compound, space group, case, functional, remark, result
InGaSSe, Pmn21, "neutral Ga vacancy, 32-atom cell", PBEsol, -, average outward displacement of the defect's nearest neighbors -0.002 Å; displacement d_max of the most displaced host atom 0.400 Å
PdNiCu2, R-3m, "(10-10) surface, 5.2 Å film", WC, -, magnetization M 0.13 μB per atom
Ni4AlGe, No. 26, "neutral aluminum on the germanium site (Al_Ge), relative to the pure elements, supercell of 24 atoms", LDA, doubtful: it includes the strain energy of another functional's geometry, E_form -0.63 eV
H6CoN2Cl2, No. 74, -, PBEsol+SOC, -, largest on-site spin moment 0.877 μ_B; largest magnitude of the atomic orbital moment μ_L 0.110 μ_B
SrPdAl3(100) surface, No. 107, 8.7 Å thick layer, r2SCAN, -, surface energy per unit area 1.06 J/m2
RhCu(100) surface, No. 141, 11.1 Å thick layer, LDA, doubtful: it includes the strain energy of another functional's geometry, surface energy per unit area 2.64 J/m2
Rh5PtAl6, No. 12, "cadmium replacing aluminum (Cd_Al) (next to 6 Al, 2 Pt and 6 Rh), substitution level 1/18", r2SCAN, -, substitutional energy 1.95 eV
ordered Sn0.25Ge0.5Si0.25SeS, No. 3, -, PBEsol, -, bulk modulus B 19 GPa
Pt2Al3, No. 164, "neutral platinum on the aluminum site (Pt_Al) (11-fold site), 45-atom supercell, Pt-rich conditions", SCAN, doubtful: it includes the strain energy of another functional's geometry, E_form -0.20 eV
ordered Hf0.5Zr0.5N(11-20) surface, No. 187, 4.7 Å thick layer, MACE-MPA-0 (machine-learned potential), -, surface energy per unit area 2.24 J/m2
NaBH3, No. 2, -, HSE06, -, "calculated direct gap E_g,dir 6.040 eV"
Ba2TaN3(001) surface, No. 15, 6.6 Å thick layer, MACE-MPA-0 (machine-learned potential), -, surface energy per unit area 0.60 J/m2
Cd4ZnHgTe6, P1, -, HSE06, -, ΔH_f -0.53 eV per atom
Pt2NiAgAl6(11-20) surface, No. 156, 8.4 Å thick layer, SOGGA, doubtful: it includes the strain energy of another functional's geometry, surface energy per unit area 1.60 J/m2
Ti3AuH3, No. 223, -, PBEsol, -, average DOS within approximately ±0.4 eV of the Fermi level 0.547 states/eV per atom
CaGa2Al2, P4/nmm, "(100) surface, 8.6 Å film", MGGAC, -, average DOS within approximately ±0.2 eV of the Fermi level 0.341 states/eV per atom